Relaxed structures from a DFT study of one impact of a neutral 25 eV Kr atom on initially bare Si(100), with buckled dimers (p(2×2)), after adding 13.5 F per nm²; incident along the normal, aimed at a point 0.1 Å from the highest Si atom, on a line that passes 1.30 Å from F 0.8 Å above the top and 1.50 Å from F 0.6 Å above the top

They can include metastable forms, forms that only their symmetry keeps from distorting, and reference structures, such as a clean host or a free molecule. Many lattices were held, and may come from another functional. Learned potentials proposed many of the starting structures, and made any amorphous part.

A slab after an impact (32 F, 32 H and 112 Si atoms), relaxed in r2SCAN with the first 64 atoms held:
176
Lattice="10.8715 10.8715 0 -10.8715 10.8715 0 0 0 24.9" pbc="T T F"
H -1.903 3.509 2
H 3.515 3.532 2.007
H -0.791 4.621 2
H 4.622 4.638 2.007
H -4.622 6.233 2.007
H 0.791 6.251 2
H -3.515 7.339 2.007
H 1.903 7.362 2
H -7.338 8.945 2
H 3.533 8.945 2
H -1.92 8.968 2.007
H 8.951 8.968 2.007
H -6.227 10.056 2
H -0.814 10.074 2.007
H 4.644 10.056 2
H 10.057 10.074 2.007
H -10.057 11.669 2.007
H -4.644 11.687 2
H 0.814 11.669 2.007
H 6.227 11.687 2
H -8.951 12.775 2.007
H -3.533 12.798 2
H 1.92 12.775 2.007
H 7.338 12.798 2
H -1.903 14.381 2
H 3.515 14.404 2.007
H -0.791 15.492 2
H 4.621 15.51 2.007
H -4.622 17.105 2.007
H 0.791 17.123 2
H -3.515 18.211 2.007
H 1.903 18.234 2
Si 0 0 2.928
Si -2.718 2.718 2.928
Si 2.718 2.718 2.928
Si -5.436 5.436 2.928
Si 0 5.436 2.928
Si 5.436 5.436 2.928
Si -8.154 8.154 2.928
Si -2.718 8.154 2.928
Si 2.718 8.154 2.928
Si 8.154 8.154 2.928
Si -5.436 10.872 2.928
Si 0 10.872 2.928
Si 5.436 10.872 2.928
Si -2.718 13.589 2.928
Si 2.718 13.589 2.928
Si 0 16.307 2.928
Si -1.359 1.359 4.287
Si -4.077 4.077 4.287
Si 1.359 4.077 4.287
Si -6.795 6.795 4.287
Si -1.359 6.795 4.287
Si 4.077 6.795 4.287
Si -9.513 9.513 4.287
Si -4.077 9.513 4.287
Si 1.359 9.513 4.287
Si 6.795 9.513 4.287
Si -6.795 12.231 4.287
Si -1.359 12.231 4.287
Si 4.077 12.231 4.287
Si -4.077 14.948 4.287
Si 1.359 14.948 4.287
Si -1.359 17.666 4.287
Si -3.4 11.626 5.005
Si 2.649 5.497 5.636
Si -0.001 8.145 5.555
Si 8.153 10.861 5.626
Si -0.01 13.589 5.641
Si 5.449 13.57 5.59
Si -5.544 13.685 5.566
Si 2.733 16.299 5.636
Si 0.023 19.004 5.563
Si 0.002 2.723 5.654
Si -2.718 5.436 5.72
Si -5.426 8.144 5.748
Si 5.411 8.163 5.656
Si -8.153 10.875 5.706
Si 2.726 10.872 5.698
Si -2.73 16.327 5.679
Si -3.449 9.922 6.659
Si 4.016 4.133 6.906
Si 4.119 14.914 6.938
Si 1.335 17.675 6.94
Si -1.311 20.343 6.88
Si 1.265 6.844 6.971
Si 6.756 6.822 7.034
Si 6.757 12.21 6.959
Si 1.337 12.259 7.024
Si -4.332 12.386 7.025
Si -1.32 14.961 7.017
Si 1.348 1.393 7.051
Si -1.328 4.045 7.077
Si -1.246 9.31 7.064
Si -6.825 9.465 7.125
Si 4.07 9.471 7.098
Si -4.082 6.785 7.15
Si -2.755 13.576 8.244
Si 5.364 5.402 8.319
Si -0.015 10.833 8.318
Si 8.144 13.486 8.346
Si -8.073 13.624 8.344
Si 2.764 13.618 8.33
Si -2.642 19.037 8.274
Si -0.026 21.681 8.295
Si 0.052 5.44 8.426
Si 2.607 8.114 8.409
Si -5.361 10.787 8.442
Si 5.488 10.843 8.419
Si 5.404 16.196 8.418
Si 0.093 16.306 8.374
Si 2.615 18.945 8.426
Si -2.581 8.053 8.519
Si -1.845 11.777 9.41
Si 7.39 9.962 9.54
Si 9.083 11.708 9.542
Si 1.915 4.551 9.587
Si 3.586 6.303 9.584
Si -4.136 14.869 9.628
Si 1.891 15.393 9.625
Si 3.587 17.136 9.626
Si -3.451 9.976 9.653
Si -6.796 12.177 9.71
Si 4.017 12.166 9.676
Si 6.787 14.768 9.73
Si -1.322 17.648 9.671
Si 1.195 9.46 9.796
Si 1.185 20.313 9.773
Si -1.312 6.66 9.928
F 1.223 1.499 10.697
Si -3.002 16.516 10.8
F 6.767 6.828 10.89
Si 2.333 11.143 10.934
Si -8.561 11.176 10.855
F -1.496 12.346 10.875
Si -2.993 5.473 11.036
Si -5.409 13.495 11.029
Si 5.273 13.547 11.034
F 1.22 12.309 11.061
Si -0.564 19.352 11.085
Si -0.438 8.438 11.197
F -4.237 6.477 11.254
F 4.875 8.692 11.262
F -0.393 3.445 11.478
F -5.906 8.54 11.459
Si 4.093 7.343 11.602
Si 1.048 4.103 11.689
Si -6.918 7.325 11.678
Si 8.232 9.601 11.686
F 4.353 14.691 11.685
Si -2.504 9.518 11.793
F -0.354 14.758 11.848
Si 1.19 15.11 11.839
Si 9.137 11.703 11.93
F -4.422 12.553 11.865
F -6.217 14.405 12.062
F 2.591 18.922 12.056
F 5.823 12.669 12.245
F 2.741 7.837 12.264
F -2.681 16.101 12.296
F 2.779 10.819 12.424
F -8.282 10.991 12.406
F -2.57 5.012 12.491
F 0.79 5.464 12.455
F 1.331 16.559 12.465
F -0.104 18.886 12.55
F 0.167 8.087 12.638
F 8.35 12.888 12.634
F -0.323 0.767 12.667
F 1.906 3.22 12.67
F 4.876 6.533 12.7
F -3.197 8.376 12.661
F 7.601 8.694 12.845
F -2.326 10.719 12.815
F 1.922 14.139 12.844
F -6.495 6.505 12.951
